First-principles data

| formula | symmetry | case | method | PV cell efficiency (lamp illumination) [%] | open-circuit photovoltage under lamp light [V] | short-circuit current per unit incident power under lamp illumination [mA/W] | fill factor under lamp illumination [%] |
|---|---|---|---|---|---|---|---|
| tetragonal Cd₄BeTe₅ (cadmium beryllium telluride) | I-4 | light: lamp, lifetime: 1, gap: G0W0, bands: semilocal | a photovoltaic cell's simulation (drift-diffusion, with G0W0's gap and AMSET on r2SCAN's bands) | 21.4 | 1.05 | 249 | 81 |